First-principles data

- (11-20) rhombohedral VMoMnFeAl surface in R3m, 8.1 Å film: LDA work function φ 5.00 eV
- hexagonal La3CrAlS7 in P6_3, neutral La monovacancy (VLa), 24-atom cell, from the pure elements: r2SCAN+rVV10 defect formation enthalpy ΔHf 6.95 eV